In4AgNi [#127], 2 + 2 superlattice
functional: LAK
density of electronic states g(E) within roughly 0.4 eV on either side of the Fermi level: 0.416 states/eV per atom